Calculated properties

[HSE06] Mn5FeO12 (C2/m): max. abs. magnetic moment per Mn atom (within atomic spheres) = 2.69 μ_B, max. abs. magnetic moment per Fe atom (within atomic spheres) = 1.95 μ_B
[r²SCAN+U] YbCu3Fe4O12 (Im-3): heat of formation = -1.49 eV atom⁻¹
[r2SCAN] MnAu3 (I4/mmm): shortest Au–Au bond length = 2.86 Å, shortest Mn–Au distance = 2.86 Å
[r2SCAN] TiMn3P2 (C2/m): volume per atom = 12.9 Å^3/atom
[r2SCAN] Na3NpO4(OH)2 (Fdd2), 237Np Mössbauer effect: Np IS vs. NpAl2 = -81 mm/s, Np quadrupole coupling constant = -127.36 mm/s, zz component of the Np electric-field-gradient tensor in its principal axis system = -65.1 ×10²¹ V/m², electric field gradient asymmetry η at the neptunium nucleus = 0.29
[r²SCAN+rVV10] BaBi4O6Cl2 (I4/mmm): volume per atom = 18.7 Å^3/atom
[r2SCAN] marcasite-type MnSb2: 44 component of the elastic stiffness tensor in Voigt notation = 26.8 GPa, 55 component of the elastic stiffness tensor in Voigt notation = 44.0 GPa, 66 component of the elastic stiffness tensor in Voigt notation = 52.0 GPa
[r2SCAN] Hg2CdO2(SeO4) (P-1): O 2p orbital occupancy per atom = 5.0, oxygen 2p band centre (filled states only, valence band top at zero) = -2.78 eV
[HSE06] TlTbIn2Cl6 (R3) (remark: 4f levels left out): calculated energy band gap = 3.77 eV
[r2SCAN] LiSrLaS3 (Pnma): zz component of the Li electric-field-gradient tensor in its principal axis system = 0.071 ×10²¹ V/m², electric field gradient asymmetry η at the lithium nucleus = 0.51, Li quadrupolar coupling constant CQ (absolute value) = 0.068 MHz, Li NQR frequency ν_NQR (highest line) = 0.036 MHz, zz component of the Sr electric-field-gradient tensor in its principal axis system = -1.48 ×10²¹ V/m², electric field gradient asymmetry η at the strontium nucleus = 0.24
[r2SCAN] Ta5Rh4Ir (P4/mmm): colour parameter L* = 79, colour parameter a* = -3, CIE 1976 b* coordinate = -1, C* = 3
[r2SCAN] CaZn5 (Pnma): Zn 3d orbital occupancy per atom = 10, EF-referenced center of mass of the occupied Zn 3d partial DOS = -7.57 eV